Calculated properties

With r2SCAN+rVV10, we obtain for the reaction C4H7O2* + H2 → nPrCOOH + H* at a full inhibitor layer of butanoic acid (bound by nPrCOOH + OH* → C4H7O2* + H2O; 3.4 per nm²) on amorphous SiO2 with 4.1 OH per nm² (1.45 nm² cell) (remark: one patch of a glass that a learned potential made; the slab has a lower form) a newly formed H-Si bond length in the product of 1.46 angstrom.